Calculations on the aqueous cleavage of the Si-O bond of Si(OSi(OH)3)2F-OSi(OH)3 (a cluster model of SiO2) by H3PO4 (3 further explicit waters, etchant at 1 mol/L, associative path) with ωB97M-V/SMD//B3LYP-D4 (remark: this method missed its lab check; the change with temperature is unreliable) yield a largest free energy barrier at 80 °C measured from the reactants or any preceding minimum of 86.9 kJ mol⁻¹, a base-10 logarithm of the per-bond Eyring rate in s⁻¹ at 80 °C and an etchant concentration of 1 mol L⁻¹ of 0.0, a largest free energy barrier at 160 °C measured from the reactants or any preceding minimum of 107.5 kJ mol⁻¹ and a base-10 logarithm of the per-bond Eyring rate in s⁻¹ at 160 °C and an etchant concentration of 1 mol L⁻¹ of 0.0.
Calculations on Si–O bond cleavage by aqueous H2F3⁻ in the low-k organosilicate cluster model Si(OSiH3)2(CH3)-OSiH3 (3 further explicit waters, etchant at 1 mol/L, associative path) with ωB97M-V/SMD//B3LYP-D4 (remark: this method missed its lab check; the change with temperature is unreliable) yield a largest free energy barrier at 80 °C measured from the reactants or any preceding minimum of 77.8 kJ mol⁻¹ and a base-10 logarithm of the per-bond Eyring rate in s⁻¹ at 80 °C and an etchant concentration of 1 mol L⁻¹ of 1.4.
With ωB97M-V/SMD//B3LYP-D4, we obtain for the aqueous oxidation of the Si-H bond of Si(OSiH3)3-H (a cluster model of silicon's native oxide) by H2O2 with H3O⁺ (3 further explicit waters, etchant at 1 mol/L, its parts already together, multistep oxidation) (remark: this method missed its lab check; the change with temperature is unreliable) a largest free energy barrier at 80 °C measured from the reactants or any preceding minimum of 133.1 kJ mol⁻¹ and a base-10 logarithm of the per-bond Eyring rate in s⁻¹ at 80 °C and a pre-associated etchant concentration of 1 mol L⁻¹ of -6.8.
With ωB97M-V/SMD//B3LYP-D4, we obtain for the aqueous oxidation of the Si-Si bond of SiH-Si across the dimer of a nine-atom cage cut from Si(100) and capped with H (a cluster model of silicon) by peracetic acid (3 further explicit waters, etchant at 1 mol/L, one-step oxidation) (remark: this method missed its lab check; the change with temperature is unreliable) a largest free energy barrier at 80 °C measured from the reactants or any preceding minimum of 122.2 kJ mol⁻¹ and a base-10 logarithm of the per-bond Eyring rate in s⁻¹ at 80 °C and an etchant concentration of 1 mol L⁻¹ of -5.2.
Calculations on the aqueous cleavage of the Hf-O bond of Hf(OH)3-OY(OH)2(H2O) (a cluster model of doped or mixed HfO2) by HF2⁻ (3 further explicit waters, etchant at 1 mol/L, a path on which the metal first binds the new group) with ωB97M-V/SMD//B3LYP-D4 (remark: this method missed its lab check; the change with temperature is unreliable; rough, as its top isn't a saddle; the metal has fewer neighbors than in many solids, so may react far more easily than its film; the metal may hold too few waters; ωB97M-V's barriers on metals are below measured ones; forms with a further bridge, which can be much lower, were left out) yield a largest free energy barrier at 80 °C measured from the reactants or any preceding minimum of 53.7 kJ mol⁻¹ and a base-10 logarithm of the per-bond Eyring rate in s⁻¹ at 80 °C and an etchant concentration of 1 mol L⁻¹ of 4.9.
With ωB97M-V/SMD//B3LYP-D4, we obtain for the aqueous cleavage of the Al-O bond of Al(OH)2(H2O)-OAl(OH)2(H2O) (a cluster model of Al2O3) by oxalic acid (3 further explicit waters, etchant at 1 mol/L, a path on which the metal first binds the new group) (remark: this method missed its lab check; the change with temperature is unreliable; the metal has fewer neighbors than in many solids, so may react far more easily than its film; the metal may hold too few waters; ωB97M-V's barriers on metals are below measured ones; forms with a further bridge, which can be much lower, were left out) a largest free energy barrier at 80 °C measured from the reactants or any preceding minimum of 80.2 kJ mol⁻¹ and a base-10 logarithm of the per-bond Eyring rate in s⁻¹ at 80 °C and an etchant concentration of 1 mol L⁻¹ of 1.0.
Calculations on the aqueous cleavage of the Si-B bond of SiH2(OH)-BH3⁻ (a cluster model of boron-doped silicon) by HF (3 further explicit waters, etchant at 1 mol/L, direct path with no adduct) with ωB97M-V/SMD//B3LYP-D4 (remark: this method missed its lab check; the change with temperature is unreliable) yield a largest free energy barrier at 80 °C measured from the reactants or any preceding minimum of 88.6 kJ mol⁻¹ and a base-10 logarithm of the per-bond Eyring rate in s⁻¹ at 80 °C and an etchant concentration of 1 mol L⁻¹ of -0.2.
With ωB97M-V/SMD//B3LYP-D4, we obtain for the aqueous cleavage of the Si-Si bond of Si(OH)-Si at a corner of a ten-atom cage cut from silicon and capped with H, as on a (111) face (a cluster model of silicon) by HF (3 further explicit waters, etchant at 1 mol/L, associative path) (remark: this method missed its lab check; the change with temperature is unreliable; rough, as its top isn't a saddle) a largest free energy barrier at 80 °C measured from the reactants or any preceding minimum of 96.8 kJ mol⁻¹ and a base-10 logarithm of the per-bond Eyring rate in s⁻¹ at 80 °C and an etchant concentration of 1 mol L⁻¹ of -1.4.